{"compound": "bare Ru(0001) surface", "system": "MoCl5 adsorbed on a full inhibitor layer of butanal (bound by butanal → C4H7O* + ½ H2; 3.8 per nm²), less one molecule per cell,, 1.57 nm² of surface per supercell", "method": "rev-vdW-DF2//r2SCAN+rVV10", "remark": "not checked against measurements; the inhibitors move aside, over an unknown barrier", "energy of molecular adsorption, with negative values meaning bound [eV]": -3.63}
{"compound": "amorphous Si3N4 with 4.3×10¹⁴ cm⁻² NH2 and 4.3×10¹⁴ cm⁻² NH", "system": "MoO2Cl2 adsorbed on a full inhibitor layer of hexafluoroacetylacetone (enol) (bound by Hhfac + NH2* → C5HO2F6* + NH3; 1.7 per nm²), less one molecule per cell,, 1.16 nm² of surface per supercell", "method": "rev-vdW-DF2//r2SCAN+rVV10", "remark": "not checked against measurements; one patch of a glass that a learned potential made; the slab has a lower form", "energy of molecular adsorption, with negative values meaning bound [eV]": -0.98}
{"compound": "amorphous Al2O3 surface with an OH density of 7.2 nm⁻²", "system": "tricarbonyl(cycloheptatriene)molybdenum adsorbed on a full inhibitor layer of acetic acid (bound by AcOH + OH* → C2H3O2* + H2O; 5.4 per nm²), less one molecule per cell,, 1.11 nm² of surface per supercell", "method": "r2SCAN+rVV10", "remark": "not checked against measurements; one patch of a glass that a learned potential made; the reference layer relaxed to a lower form; the slab has a lower form", "energy of molecular adsorption, with negative values meaning bound [eV]": -0.87}
{"compound": "amorphous HfO2 surface with an OH density of 6.7 nm⁻²", "system": "(cyclopentadienyl)trimethoxohafnium adsorbed on a full inhibitor layer of bis(dimethylamino)dimethylsilane (bound by SiMe2(NMe2)2 + H* → SiC4H12N* + C2H7N; 1.7 per nm²), less one molecule per cell,, 1.19 nm² of surface per supercell", "method": "rev-vdW-DF2//r2SCAN+rVV10", "remark": "not checked against measurements; one patch of a glass that a learned potential made", "energy of molecular adsorption, with negative values meaning bound [eV]": -1.54}
{"compound": "amorphous SiO2 surface with an OH density of 4.1 nm⁻²", "system": "Mo(CO)6 adsorbed on a full inhibitor layer of 1,3-dimethylimidazol-2-ylidene (bound by IMe + H* → C5H9N2*; 0.7 per nm²), 1.45 nm² of surface per supercell", "method": "HSE06-D3(BJ)//r2SCAN+rVV10", "remark": "not checked against measurements; one patch of a glass that a learned potential made; the slab has a lower form", "energy of molecular adsorption, with negative values meaning bound [eV]": -0.66}
{"compound": "bare W(110) surface", "system": "tricarbonyl(trimethylenemethane)ruthenium adsorbed on a full inhibitor layer of acetylacetone (enol) (bound by Hacac → C5H7O2* + ½ H2; 2.7 per nm²), less one molecule per cell,, 1.48 nm² of surface per supercell", "method": "rev-vdW-DF2//r2SCAN+rVV10", "remark": "not checked against measurements", "energy of molecular adsorption, with negative values meaning bound [eV]": -4.27}
{"compound": "TiN(111), with a full layer of O in the places of the next N, and H on one O in three", "system": "bis(ethylcyclopentadienyl)ruthenium adsorbed on a full inhibitor layer of trimethoxy(propyl)silane (bound by Si(nPr)(OMe)3 + H* → SiC5H13O2* + CH4O; 1.8 per nm²), 1.62 nm² cell", "method": "optB88-vdW//r2SCAN+rVV10", "remark": "not checked against measurements", "energy of molecular adsorption, with negative values meaning bound [eV]": -1.03}
{"compound": "amorphous TiO2 surface with an OH density of 4.1 nm⁻²", "system": "tetrakis(dimethylamido)titanium adsorbed on a full inhibitor layer of butanethiol (bound by BuSH + OH* → C4H9S* + H2O; 2.7 per nm²), 1.46 nm² of surface per supercell", "method": "rev-vdW-DF2//r2SCAN+rVV10", "remark": "not checked against measurements; one patch of a glass that a learned potential made", "energy of molecular adsorption, with negative values meaning bound [eV]": -1.33}
{"compound": "bare Cu(111) surface", "system": "(cyclopentadienyl)tris(dimethylamido)hafnium adsorbed on a full inhibitor layer of butylphosphonic acid (bound by BuPO3H2 → PC4H10O3* + ½ H2; 5.4 per nm²), 1.48 nm² of surface per supercell", "method": "rev-vdW-DF2//r2SCAN+rVV10", "remark": "not checked against measurements", "energy of molecular adsorption, with negative values meaning bound [eV]": -0.49}
{"compound": "bare Mo(110) surface", "system": "dicarbonyl(cyclopentadienyl)(ethyl)ruthenium adsorbed, 1.12 nm² of surface per supercell", "method": "rev-vdW-DF2//r2SCAN+rVV10", "remark": "this method missed its lab check on desorption", "energy of molecular adsorption, with negative values meaning bound [eV]": -3.86}